Calculated properties

crystal & space group & case & theory & cleaving energy [J m-2] \\
\hline
Mo₂S₃Te & Cm, No. 8 & 2D form, 1-layer & PET-OMat-S+D3(BJ) (machine-learned potential) & 0.53 \\
InSbSeTe₂ & R3m, No. 160 & 2D form, 2L & PET-OMAD-S+D3(BJ) (machine-learned potential) & 0.76 \\
alpha-HfNBr & - & 2D form, 1-layer & r2SCAN+rVV10 & 0.23 \\
InGaSSe & R3m, No. 160 & 2D form, 2L & PBE+D3(BJ) & 0.30 \\
Janus SnSSe & - & 2D form, 1-layer & LDA & 0.20 \\
Sn3S2Se4 & Cm & sheet, 1 layer & SevenNet-0+D3(BJ) (machine-learned potential) & 0.31 \\
InTaS₂Se₂ & Pm, No. 6 & 2D form, 1-layer & PET-OMAD-S+D3(BJ) (machine-learned potential) & 0.68 \\
BiSbSe₃ & R3m, No. 160 & 2D form, 2L & PBE+D3(BJ) & 0.42 \\